Task: estimate the PBE+D3(BJ) result for HfSnS2Se2 (#156).
Answer: atomic volume 23.7 Å^3/atom

Task: estimate the DFT (LDA) result for Cu2InGaSe4 (#82).
Answer: atomic volume 22.7 Å^3/atom

Task: estimate the GFN1-xTB (tight binding) result for GaB4P5 (Cm).
Answer: atomic volume 13.8 Å^3/atom

Q: What does PET-OMat-S (machine-learned potential) give for SrZrPt2Ga2 (#44) (0.5 GPa)?
A: The atomic volume is 20.7 Å^3/atom.